At the RPBE ΔSCF on r2SCAN+rVV10 geometries level, a surface Ti atom (bonded to H and 7 Si, and to C and Al of the adsorbate; 0.1 Å above the adsorbate-free surface's top heavy atom) beside intact adsorbed AlMe2Cl on clean C54-TiSi2(001) slab (surface coverage 0.64 nm⁻²) (remark: its lab check passed, but had no case like this; the thin slab distorts; the surface is metastable, as it has a lower form; at best metastable, as a reacted form is lower) shows an E_B(Ti 2p3/2) − E_B(substrate Ti 2p3/2) of 0.65 eV.
At the RPBE ΔSCF on r2SCAN+rVV10 geometries level, a surface Ti atom (bonded to 5 N, and to F of the adsorbate; 0.1 Å below the adsorbate-free surface's top heavy atom) beside reacted hexafluorobutadiene (split into C4F5 (on Ti) and F (on Ti)) on bare, unpassivated (100) TiN (surface coverage 0.86 nm⁻²) (remark: its lab check passed, but had no case like this; other products may be lower) shows an E_B(Ti 2p3/2) − E_B(substrate Ti 2p3/2) of 0.18 eV.
According to r2SCAN ΔSCF on r2SCAN+rVV10 geometries, a Ti atom (in C6H15O3Ti; bonded to 3 O, and to 2 O of the surface) of the adsorbed product of the step O-Ti(OiPr)3* + H2O → O-Ti(OH)(OiPr)2* + iPrOH (earlier: Ti(OiPr)4 binds at O-H and loses OiPr as iPrOH) on hydroxylated anatase TiO2(001), with 4.7 terminal OH per nm² (coverage 0.78 per nm²) (remark: not checked against measurements; the real surface's full reconstruction is left out; the product may have lower forms; less sure for a transition metal in a compound) has a core-level Ti 2p3/2 binding-energy shift (relative to Ti bonded to 4 O in gaseous Ti(OiPr)4) of 0.73 eV, an initial-state part of the Ti 2p3/2 shift (relative to Ti bonded to 4 O in gaseous Ti(OiPr)4) of 1.79 eV and a final-state (screening) part of the Ti 2p3/2 shift (relative to Ti bonded to 4 O in gaseous Ti(OiPr)4) of -1.06 eV.